Computed values

| crystal | system | method | remark | shortest bond length Hf-O [Å] | longest bond length Hf-O [Å] | shortest bond length Hf-O (to the adsorbate) [Å] | longest bond length Hf-O (to the adsorbate) [Å] |
|---|---|---|---|---|---|---|---|
| HfO2(001) (monoclinic, clean surface) | surface Hf atom (bonded to 5 O, and to 2 O of the adsorbate; 0.8 Å below the adsorbate-free surface's top heavy atom) beside reacted Si(OEt)4 (split into C6H15O3Si (on Hf and O) and C2H5O (on Hf)), adsorbed at an areal density of 0.95/nm² | r²SCAN+rVV10 | the surface is metastable, as it has a lower form; other products may be lower | 1.97 | 2.60 | 2.03 | 2.68 |